Computed values

The (110) face of Sc<sub>2</sub>ZnGa (Fm-3m) (9.3 Å film) was studied in r²SCAN, where its mean distance to the closest neighbouring atom equals 2.883 Å, its slab thickness d between the centres of the outermost atoms equals 7.228 Å and its minimum nearest-neighbour distance equals 2.878 Å.

The (100) face of Ca<sub>2</sub>AsH (P4/nmm) (8.7 Å film) was studied in HSE, where its slab thickness d between the centres of the outermost atoms equals 7.574 Å and its minimum nearest-neighbour distance equals 2.212 Å.

The (100) face of MgHg<sub>2</sub>Zn<sub>2</sub>Te<sub>5</sub> (I-4m2) (6.7 Å film) was studied in PBEsol+D3, where its valence band maximum below the vacuum level equals 5.02 eV.

Within r2SCAN+rVV10, Au substituting for Pt (site 3 of 4) in HfPt9Zn2 (P4/mmm) (1 in 18) is found to have a ΔE<sub>sub</sub> of 0.32 eV.

Within MACE-MPA-0 (machine-learned potential), a neutral missing zirconium atom (V<sub>Zr</sub>) (3-fold site) in Zr<sub>4</sub>Sb<sub>2</sub>AsP (P-3m1) (32-atom cell, from the pure elements) is found to have an E<sub>f</sub> of 3.14 eV.

The (100) face of SrAuP (I4<sub>1</sub>md) (10.7 Å film) was studied in WC (remark: doubtful: it includes the strain energy of another functional's geometry), where its γ<sub>surf</sub> equals 0.94 J/m².

The (100) face of EuRhSi<sub>3</sub> (I4mm) (4.2 Å film) was studied in HSE, where its net magnetic moment μ equals 1.38 μB per atom.

Within vdW-DF-cx, the (101) face of RuIr<sub>5</sub>Ga<sub>4</sub> (P4/mmm) (11.2 Å film) is found to have an electronic density of states near the Fermi level (within about 0.2 eV) of 0.620 states/eV per atom.